TaTiN$_{2}$ (space group Imm2)
functional: PW91
energy of formation: -1.54 eV per atom

Zn4SeSTe2 (space group P2/m, #10)
functional: r²SCAN
remark: doubtful: it includes the strain energy of another functional's geometry
energy of formation: -0.36 eV per atom

Zr$_{2}$SeTe$_{3}$ (space group P-6m2), ordered, space group P3m1, 15% unlike pairs
functional: LDA
remark: doubtful: it includes the strain energy of another functional's geometry
energy of formation: -0.91 eV per atom

Sc2Ir5NiB2 (space group P4/mbm)
functional: PBE
energy of formation: -0.67 eV per atom

K$_{4}$InTaCl$_{12}$ (space group R-3m)
functional: PBEsol
energy of formation: -1.63 eV per atom

NiSbS$_{4}$ (space group P2/m)
functional: PET-OMat-S (machine-learned potential)
remark: doubtful: it relaxed to a cell whose proportions differ from the given one's by over 8%
energy of formation: -0.13 eV per atom

Sc2Nb2AuAg (space group P1), P1 order
functional: r²SCAN
remark: doubtful: it includes the strain energy of another functional's geometry
energy of formation: -0.12 eV per atom

SnMoS$_{4}$ (space group P-6m2)
functional: r2SCAN+rVV10
energy of formation: -0.57 eV per atom

MoIrCuAl6 (space group I4mm)
functional: PET-OMat-S (machine-learned potential)
energy of formation: -0.17 eV per atom

BiInSb$_{2}$Te$_{6}$ (space group R3m)
functional: LDA
energy of formation: -0.18 eV per atom

BiPd (space group P2$_{1}$/c)
functional: PBE
energy of formation: -0.29 eV per atom

InAg$_{7}$O$_{4}$ (space group C2/m)
functional: PBEsol
energy of formation: -0.14 eV per atom

Ti$_{4}$Ir$_{7}$Ge$_{6}$ (space group Im-3m)
functional: r²SCAN
remark: doubtful: it includes the strain energy of another functional's geometry
energy of formation: -0.66 eV per atom

SbScSeTe2 (space group R3m)
functional: PBE+D3(BJ)
energy of formation: -0.77 eV per atom

In$_{3}$Li$_{5}$O$_{4}$ (space group C2/m)
functional: SevenNet-0 (machine-learned potential)
energy of formation: -1.21 eV per atom

MnFeNi$_{2}$P$_{2}$ (space group Pmn2$_{1}$)
functional: r²SCAN
remark: doubtful: it includes the strain energy of another functional's geometry
energy of formation: -0.48 eV per atom